First-principles data

According to MACE-MPA-0 (machine-learned potential), a hydrogen substitutional on nitrogen in GaZr3N (space group Cmcm, #63) (on 1 of 6 sublattice sites) has a substitution energy of 3.2 eV.
According to HSE06, WTi5Ge2Si2 (space group Cmmm, #65) has a calculated band gap of 0.0 eV.
At the PBEsol level, a neutral carbon interstitial in Fe2Gd (space group Fd-3m, #227) (24-site supercell, μ_Fe at the Fe-rich limit) shows a formation energy of -0.3 eV.
At the HSE06 level, a (100) film of TiPt8 (about 8 Å thick, with Ni for the outermost Pt) shows a net magnetic moment of 0.3 μB per atom.
According to PBEsol, CdMg3SeTe3 (space group Amm2, #38) has a hole mass (harmonic mean over directions) of 0.389 m_e, a shear modulus (Hill average) of 12.66 GPa, a Young's modulus (Hill average) of 34.35 GPa, a highest zone-centre vibration of the computed cell of 284.6 cm⁻¹, an energy of mixing from Cd4SeTe3 and Mg4SeTe3 in the Amm2 structure of 11.77 meV/atom and a Poisson's ratio (Hill average) of 0.356.
According to HSE06, H2InPO5(001) surface (space group P-1, #2) (13.0 Å thick) has an electron affinity of 3.2 eV.
At the AM05 level, Pb5SnSeTeS4 (space group Pm, #6) (remark: doubtful: it includes the strain energy of another functional's geometry) shows an energy of mixing from SnPb5SeTe5 and SnPb5SeS5 in the Pm structure of 24.40 meV/atom.
At the r²SCAN+rVV10 level, Ti substituting for Cu in CuBC4N4 (space group P-43m) (1 in 4) shows a net spin moment of the cell of 3 μB and a largest spin moment on one atom of 1.206 μB.
According to r²SCAN+SOC, a neutral platinum-on-aluminum antisite in Al2PtRu (space group P4/mmm, #123) (32-atom supercell, referenced to the pure elements) (remark: doubtful: it includes the strain energy of another functional's geometry) has a formation energy of 2.7 eV.
According to r2SCAN, InPdPtZr (space group F-43m, #216) has a lattice constant a of 6.593 Å, a density of 11.77 g/cm³, a mean distance to the nearest neighbour of 2.855 Å and a shortest distance between two atoms of 2.855 Å.
According to MACE-MPA-0 (machine-learned potential), CaTaNb2O8 (space group Cm) has a transverse speed of sound in a polycrystal of 2.537 km/s and an elastic Debye temperature of 346.8 K.
At the r2SCAN level, Cu2Co2AlTa (space group Imm2, #44) shows a volume of 12 Å³ per atom.